formula; symmetry; theory; calculated band gap [eV]
trigonal GaBNP; #156; vdW-DF-cx; 0.48